* LaNi2Si2 (lanthanum nickel silicide) (I4/mmm, tetragonal): r2SCAN theoretical E_gap 0.00 eV
* intermetallic MgBi (R-3m, rhombohedral): r2SCAN theoretical E_gap 0.00 eV